Compound, Symmetry, Case, Theory, Total magnetic moment per cell [μB], Largest local magnetic moment (spin contribution) [μB]
Sr3Bi2, P-3m1, "Ge_Bi center, 1-in-12 replacement", r2SCAN+D3(BJ), 0.922, 0.366